Computed values

At the rev-vdW-DF2 level, Al(CH3)2 adsorbed on Ru(0001) (remark: some starts fell apart, so it may be short-lived) shows a minimum bond length from adsorbed-species aluminum to surface ruthenium of 2.56 Å, a minimum bond length from adsorbed-species carbon to surface ruthenium of 2.29 Å, a max. Al-C bond length (adsorbate) of 2.23 Å and a max. C-H bond length (adsorbate) of 1.11 Å.
At the rev-vdW-DF2 level, Al(N(CH3)2)(EtCp) adsorbed on Al-terminated RuAl(100) shows a minimum bond length from adsorbed-species aluminum to surface ruthenium of 2.43 Å, a shortest adsorbate-surface Al-Al bond length of 2.67 Å, a minimum bond length from adsorbed-species nitrogen to surface aluminum of 2.04 Å, a longest C-C bond length in the adsorbate of 1.53 Å, a max. Al-C bond length (adsorbate) of 2.21 Å and an Al–N bond length in the adsorbate of 1.97 Å.